DFT results

HSE06 predicts that Bi$_{4}$O$_{4}$TeS [Cmmm, No. 65] has a lowest optical phonon frequency at Γ (imaginary shown as negative) of -59.65 1/cm.
MACE-MPA-0 (machine-learned potential) predicts that Ti$_{2}$PdNi$_{3}$Al$_{2}$ [P$\bar{4}$m2, No. 115] has a lowest optical phonon frequency at Γ (imaginary shown as negative) of 77.77 1/cm.
PET-OMAD-S (machine-learned potential) gives SrCaNH [R3m] a lowest optical phonon frequency at Γ (imaginary shown as negative) of 169.2 1/cm.
LDA predicts that GeSb2Te4 [R3m] (+2.25% shear strain between [1-100] and [0001]) has a lowest optical phonon frequency at Γ (imaginary shown as negative) of 38.31 1/cm.
HSE06 predicts that chalcopyrite ZnSnN2 [I-42d] (-0.5% biaxial strain in the (001) plane) has a lowest optical phonon frequency at Γ (imaginary shown as negative) of 146.1 1/cm.
HSE06 gives RbKH2I4 [I222] a lowest optical phonon frequency at Γ (imaginary shown as negative) of 22.78 1/cm.
rVV10 gives HgGeS [P3m1, No. 156] (+2.4% biaxial (0001) strain at constant perpendicular cell length) a lowest optical phonon frequency at Γ (imaginary shown as negative) of 23.31 1/cm.
PBEsol predicts that AuCuF$_{6}$ [R$\bar{3}$, No. 148] has a lowest optical phonon frequency at Γ (imaginary shown as negative) of 71.39 1/cm.